Sc3Ag2Al [Cmmm]
functional: r2SCAN
interband ε2 at 3 eV: 9.3
interband ε2 at 5 eV: 7.8

K2NiF4-type RuBa2O4
functional: r2SCAN
Drude plasma frequency: 2.42 eV
Fermi-surface rms average of vF: 3.51 ×10⁵ m/s
figure of merit ρ0λ: 31.7 ×10⁻¹⁶ Ω m²
ωp,min: 0.55 eV
plasma frequency along the direction where it is highest: 2.94 eV
resistivity–mean free path product along the best axis: 21.8 ×10⁻¹⁶ Ω m²

KCs2IF8 [I-4m2]
functional: r2SCAN
nearest-neighbour bond length d(I–F): 2.13 Å
nearest-neighbour bond length d(K–F): 2.86 Å
nearest-neighbour bond length d(Cs–F): 2.91 Å

Ga2MnAsO8 [Cmmm]
functional: r2SCAN+U
remark: metallic, and in good metals electrons carry most of the heat
bulk-to-shear modulus ratio: 1.84
compressional wave velocity: 7.98 km/s
transverse wave speed cT: 4.48 km/s
mean sound velocity vm: 4.98 km/s
characteristic Debye temperature Θ: 697 K
minimum lattice contribution to the thermal conductivity: 2.1 W/m-K

Nb6NiIr [Pm-3]
functional: r2SCAN
Nb 4d electron count per atom (filled states): 4.2
centroid of the occupied Nb 4d PDOS (EF = 0): -2.27 eV
Ni 3d electron count per atom (filled states): 8.7
centroid of the occupied Ni 3d PDOS (EF = 0): -2.11 eV
Ir 5d electron count per atom (filled states): 7.8
centroid of the occupied Ir 5d PDOS (EF = 0): -3.62 eV

Cu2Tm2O5 [Pna21]
functional: r2SCAN
electron DOS mass mde: 13 m_0
effective density of states in the conduction band at room temperature: 1.1e+21 per cm³
energy separation to the next conduction band of the same spin: 0.00 eV
mh: 12 m_0
density-of-states mass md* for holes: 10 m_0
valence band effective density of states Nv at room temperature: 8.4e+20 per cm³

K3V5O14 (potassium pentavanadate) [P31m]
functional: GW (G0W0@r2SCAN)
calculated band gap: 3.80 eV

AlTa3C [Cmcm]
functional: r2SCAN
Ta 5d electron count per atom (filled states): 4.0
centroid of the occupied Ta 5d PDOS (EF = 0): -2.90 eV
Al 3p electron count per atom (filled states): 2.4
centroid of the occupied Al 3p PDOS (EF = 0): -3.20 eV
C 2p electron count per atom (filled states): 3.3
centroid of the occupied C 2p PDOS (EF = 0): -4.83 eV

Mn2Rb3Br2Cl5 [I4/mmm]
functional: r2SCAN+U+rVV10
Cl 3p electron count per atom (filled states): 5.7
normalized first moment of the occupied Cl 3p projected density of states about the VBM: -2.08 eV

Ag3Pd6Ta [P21/m]
functional: r2SCAN
nearest-neighbour bond length d(Ta–Pd): 2.58 Å
first-neighbor distance r(Pd–Pd): 2.72 Å
nearest-neighbour bond length d(Pd–Ag): 2.79 Å

CuKP2S5 [P21/c]
functional: r2SCAN
ΔEf: -0.60 eV per atom

FePd13 [C2/m]
functional: r2SCAN
net magnetic moment μ: 0.57 Bohr magnetons per atom